Computed values

Within DFT-LDA, monoclinic YSc2Al3N6 (yttrium scandium aluminum nitride) [P2/m] (remark: doubtful: it includes the strain energy of another functional's geometry) is found to have an alloy formation enthalpy from the P2/m parent compounds YSc5N6 and YAl5N6 of 158.7 meV/atom.